Mn₃N₂ (manganese(II) nitride) in I4/mmm, tetragonal, +2% biaxial strain in the (001) plane | PBEsol (remark: not the ground state) | lattice constant a: 2.852 Å | lattice constant c: 11.71 Å | density: 6.722 g/cm³ | mean distance to the nearest neighbour: 1.877 Å | shortest distance from Mn to its first shell of neighbours: 1.848 Å | longest distance from Mn to its first shell of neighbours: 2.031 Å [measured: unstrained Mn3N2 (tetragonal, I4/mmm): a = 2.974, c = 12.126 Å]